First-principles data

| Compound | Space group | System | Method | Remark | Result |
|---|---|---|---|---|---|
| Pt2MnSc | No. 139 | (100)-oriented surface, 6.1 Å film | TM | doubtful: it includes the strain energy of another functional's geometry | surface formation energy 1.97 J/m² |
| IrGe4 | No. 15 | neutral Ir vacancy, 30-atom cell | HISS | doubtful: the cells may differ in a second way, such as a distortion that only some of them made, so their differences needn't come from the stated change | N(E) within ~0.4 eV of E_F 0.225 states/eV per atom |
| Zn4Cu3Ti | No. 123 | Mn-on-Cu substitution (site 2 of 3), 1 in 12 | r2SCAN meta-GGA | - | energy of substitution 0.28 eV |
| RhCo | P2/m | (001) surface, 6.3 Å film | DFT (PBEsol) | - | net magnetic moment μ 1.10 Bohr magnetons per atom |
| Ga3AlIn2Te5Se | No. 8 | - | rev-vdW-DF2 | - | reciprocal of the direction-averaged inverse hole effective mass 0.278 mₑ; excess enthalpy over a mechanical mixture of Cm In2Ga4Te5Se and Cm In2Al4Te5Se 0.362 meV per atom |
| imiterite HgAg2S2 | - | (010)-oriented surface, 11.8 Å film | DFT (PBEsol) | - | ionisation energy 5.31 eV |
| IrP2 | No. 14 | Fe-on-Ir substitution, 1 in 12 | r2SCAN meta-GGA | - | energy of substitution 1.98 eV |
| Zr2Hf6Ti | No. 38 | - | r2SCAN meta-GGA | - | V/N 21.7 Å3/atom |
| Pt4Ni4Ru4TiTa3 | No. 71 | - | vdW-DF2 | doubtful: it includes the strain energy of another functional's geometry | heat of formation -0.37 eV atom⁻¹ |
| ZnNi14Nb | No. 123 | Co-on-Ni substitution (site 4 of 5), 1 in 28 | DFT (PBEsol) | - | energy of substitution 0.29 eV |
| BiSnSc4N2 | No. 187 | P-on-N substitution, 1 in 8 | r2SCAN meta-GGA | - | N(E) within ~0.4 eV of E_F 0.432 states/eV per atom |
| Ga4Ba3Si2 | No. 12 | (110)-oriented surface, 4.0 Å film | r2SCAN meta-GGA | - | surface formation energy 0.78 J/m² |
| AgAuHf | No. 107 | neutral Ag vacancy, 27-atom cell | r²SCAN+rVV10 | - | N(E) within ~0.4 eV of E_F 0.468 states/eV per atom |
| δ′-Ti2N | - | Cd-on-Ti substitution, 1 in 20 | r2SCAN meta-GGA | - | N(E) within ~0.4 eV of E_F 0.506 states/eV per atom |
| KMnCl3 | P4/mbm | (100) surface, 6.9 Å film | HSE06 hybrid DFT | not the ground state | maximum atom-resolved spin moment 4.571 Bohr magnetons |
| YLa6S8 | No. 139 | neutral S vacancy (5-fold site), 30-atom cell | BEEF-vdW | - | N(E) within ~0.4 eV of E_F 0.608 states/eV per atom |
| Ga2SiSe | No. 122 | (110)-oriented surface, 4.0 Å film | DFT (PBEsol) | - | ionisation energy 5.32 eV |
| arsenopyrite-type FeAsTe | - | - | mBJ | - | calculated bandgap 1.00 eV |
| CoScBN | No. 129 | - | PBEsol+DMFT | - | largest paramagnetic-state d-shell local moment at long times 0.131 Bohr magnetons; maximum instantaneous local moment of a d shell 1.411 Bohr magnetons |
| ordered Mg0.25Cd0.25Zn0.5S | No. 156 | - | DFT (PBEsol) | - | direction-averaged optical dielectric constant 5.598; direction-averaged n(0) 2.366 |
| AlAgO2 | No. 122 | (110)-oriented surface, 10.5 Å film | HSE06 hybrid DFT | - | ionisation energy 6.78 eV |
| ordered AlP0.4As0.2Sb0.4 | No. 160 | (11-20)-oriented surface, 6.1 Å film | HSE06 hybrid DFT | - | mean nearest-neighbor separation 2.444 angstrom; vertical distance between the film's topmost and bottommost nuclei 4.985 angstrom; closest atom–atom distance 2.316 angstrom |
| Zr2ZnAl | Amm2 | (010) surface, 8.4 Å film | DFT (PBEsol) | - | work function 3.41 eV |
| Cu2CdSiS4 | Pmn21 | Sb substituting for Cd, 1 in 4 | optB86b-vdW | doubtful: it includes the strain energy of another functional's geometry | energy of substitution 2.22 eV |
| Ba2PdCuP2 | P-6m2 | neutral Ba vacancy, 24-atom cell, from the pure elements | DFT (PBEsol) | - | defect formation energy 3.99 eV |
| NiSb2O6 | P42/mnm | (100) surface, 9.3 Å film | HSE06 hybrid DFT | - | electron affinity 6.08 eV |
| Ag3CuPt6Ti2 | No. 8 | - | PET-OMAD-S (machine-learned potential) | - | G_H 73.00 GPa; polycrystalline Young's modulus (Hill) 194.4 GPa; frequency of the highest optical mode at Γ in the computed cell 238.3 cm-1; excess enthalpy over a mechanical mixture of Cmmm TiPt3Ag2 and Cmmm TiPt3Cu2 12.63 meV per atom; Poisson's ratio (Hill) 0.332; aggregate compressional wave velocity V_P 4.356 km/s |
| Sb2S2Se | No. 12 | Cl-on-S substitution (3-fold site), 1 in 12 | MS1 | doubtful: it includes the strain energy of another functional's geometry | energy of substitution 0.12 eV |
| PdBaP | No. 198 | neutral C interstitial defect, 24-atom cell | r2SCAN meta-GGA | - | maximum change in position of a host atom 0.593 angstrom |
| InPd | No. 221 | Rh-on-In substitution, 12.5% Rh | HSE06 hybrid DFT | - | N(E) within ~0.4 eV of E_F 0.300 states/eV per atom |
| MgZnAl4O8 | R3m | S substituting for O (next to 2 Al, 1 Mg and 1 Zn), 1 in 16 | SevenNet-l3i5+D3(BJ) (machine-learned potential) | - | energy of substitution 4.95 eV |
| Ga2ScN3 | No. 36 | - | HSE06 hybrid DFT | - | V/N 12.3 Å3/atom |